At the PET-MAD-S 1.6 (machine-learned potential) level, ScAuGa (P6$_{3}$mc, #186) (-1.6% isotropic strain within the (0001) plane) shows a strain energy per atom of 5.829 meV atom⁻¹ and an average in-plane normal stress (+ tensile, − compressive) of -3.209 GPa.
At the SevenNet-0 (machine-learned potential) level, Ba$_{2}$TiVS$_{6}$ (P-3m1, #164) (-2% isotropic strain within the (0001) plane) shows a strain energy per atom of 5.114 meV atom⁻¹ and an average in-plane normal stress (+ tensile, − compressive) of -1.867 GPa.
At the SevenNet-l3i5+D3(BJ) (machine-learned potential) level, ferroelectric LiTaO$_{3}$ (+1.2% isotropic strain within the (0001) plane) shows a strain energy per atom of 2.113 meV atom⁻¹ and an average in-plane normal stress (+ tensile, − compressive) of 2.631 GPa.
At the DFT (PBEsol) level, Hg$_{8}$S$_{5}$Se$_{3}$ (P3m1, #156) (uniaxial strain ∥ [0001]: +1.6%) shows a strain energy per atom of 1.337 meV atom⁻¹ and a σ (uniaxial, tension positive) of 1.031 GPa.
At the DFT (PBEsol) level, Sc$_{4}$InN$_{5}$ (C2/m, #12) (uniaxial strain ∥ [100]: -1%) shows a strain energy per atom of 1.365 meV atom⁻¹ and a σ (uniaxial, tension positive) of -3.672 GPa.
According to DFT (PBE), KHF2 (I4/mcm) (+2.4% biaxial strain in the (110) plane) has a strain energy per atom of 2.908 meV atom⁻¹ and an average in-plane normal stress (+ tensile, − compressive) of 1.321 GPa.
At the DFT (PBE) level, HgZnSe$_{2}$ (P3m1, #156) (uniaxial strain ∥ [0001]: -1%) shows a strain energy per atom of 0.534 meV atom⁻¹ and a σ (uniaxial, tension positive) of -0.638 GPa.
At the DFT (PBE) level, W$_{2}$MoO$_{9}$ (Cmmm, #65) (+1.6% uniaxial deformation along [001], cell otherwise fixed) shows a strain energy per atom of 5.921 meV atom⁻¹ and a σ (uniaxial, tension positive) of 7.894 GPa.